| Crystal | Space group | Case | Theory | Remark | Result |
|---|---|---|---|---|---|
| Tb7FeI12 | R-3 | - | HSE06 | 4f levels left out | calculated direct band gap 0.58 eV |
| HgI2 | Ibam | Li(Hg) | r2SCAN+rVV10, against HSE06's band edges | - | energy of the defect's acceptor level (E_VBM = 0) 0.89 eV; distance of the deepest charge transition level from the closer band edge 0.89 eV |
| SrZrN2 | P6_3/mmc | - | HSE06 | - | calculated band gap 1.42 eV |
| Hf4AsN4Te | P2/m | - | r2SCAN | - | G 73 GPa; elastic modulus 190 GPa |
| Ir6BeGa4Al | P21 | (110) surface | r2SCAN | - | surface energy σ 1.95 J m-2 |
| La4YON4 | I4/m | - | r2SCAN+rVV10 | - | magnetic moment 0.00 μB/atom |
| CsTbTeCl2 | P4/mbm | - | r2SCAN+rVV10 | - | ρ_calc 4.79 g/cm3; energy above the convex hull of competing phases 75 meV/atom |
| monoclinic Cu2GeS3 | Cc | - | r2SCAN+rVV10 | - | average volume per atom 18.1 A^3/atom |
| ordered Mg0.25Zn0.75O | Cmcm | - | r2SCAN | no self-trapped carrier was found | hole self-trapping energy 0.00 eV |
| (11-20) Li2ZnF4 surface | R-3 | - | r2SCAN | perhaps lowered by a distortion | surface energy σ 0.43 J m-2 |
| Na2CuSb | P6_3/mmc | - | rev-vdW-DF2 | - | formation energy -0.25 eV per atom |
| C14 HfAl2 | P6_3/mmc | - | PBEsol | - | calculated band gap 0.00 eV |
| PbZr2GeO8 | I-42m | - | r2SCAN | - | G 56 GPa; elastic modulus 153 GPa |
| Ca2DyTaO6 | R3 | - | r2SCAN | without LO-TO splitting | ω_max(Γ) 738 cm-1 |
| Li3Sb(OH)6Cl2 | P321 | - | r2SCAN+rVV10 | - | formation energy -1.51 eV per atom |
| Ca3C18F2 | P3m1 | - | r2SCAN+rVV10 | - | formation energy -0.57 eV per atom |
| SrB2S4 | R-3 | - | DD-RSH-CAM | - | calculated DD-RSH-CAM band gap 4.90 eV |
| Bi3Mg2Br4 | P3 | - | HSE06 | - | calculated direct band gap 0.66 eV |
| FeB2 | P2_1/m | - | r2SCAN | - | magnetic moment 0.00 μB/atom |
| PtAl7F24 | P-1 | - | r2SCAN | - | ρ_calc 3.70 g/cm3; energy above the convex hull of competing phases 56 meV/atom; E_coh per atom 5.12 eV per atom |
| Ni29Ir2O32 | R-3m | - | r2SCAN+U | - | ρ_calc 7.29 g/cm3; energy above the convex hull of competing phases 49 meV/atom |
| Zr36Cd15In3N19 | P-6m2 | neutral Va(N) | r2SCAN | - | total magnetic moment change ΔM upon vacancy formation 0.00 μB |
| Cs2SiSb2 | Ibam | - | HSE06 | - | calculated band gap 1.20 eV |
| Mo3Au2N2 | P6_3/mmc | - | r2SCAN | - | formation energy -0.20 eV per atom |